Formula; Space group; System; Functional; Remark; Result
ordered In0.25Al0.75P0.75As0.25; P3m1, #156; in the unit cell of GaAl3P3As; r2SCAN; -; "lowest optical phonon at the zone centre (negative if imaginary) 53.33 cm⁻¹; mean electronic relative permittivity 7.905; long-wavelength refractive index (mean over directions) 2.812; birefringence (extraordinary less ordinary index) 0.083"
AuCaSbSr; F-43m, #216; -0.75% strain applied along the [100] axis; LDA (VWN); -; computed smallest direct gap 0.415 eV
ordered Ga0.2Al0.8P0.2As0.8; Imm2, #44; 6 GPa; DD-RSH-CAM; -; computed smallest direct gap 2.336 eV
Hg5Mg2Te7; R3m, #160; -; PET-OMat-S (machine-learned potential); without LO-TO splitting; highest zone-center phonon frequency 256 cm-1
ordered In0.25Al0.75Sb0.25As0.75; P3m1, #156; in the unit cell of GaAl3SbAs3; PET-OMAD-S (machine-learned potential); -; lowest optical phonon at the zone centre (negative if imaginary) 36.05 cm⁻¹
FeIn; P6/mmm, #191; -; SevenNet-0 (machine-learned potential); -; formation energy 0.1 eV/atom
CaRu2Sb2; I4/mmm, #139; -; MS-PBEl; -; formation energy -0.4 eV/atom
ordered Sr0.5Ca0.5Y2Ag2Au; Imm2, #44; -; HISS; -; volume 25 Å³/atom